HSE12s gives Ca5Ga3 in Fmmm (remark: doubtful: the average over energy may be far from the value at the Fermi level itself, and can even change the other way) a density of states within about 0.4 eV of the Fermi energy of 0.596 states/eV per atom.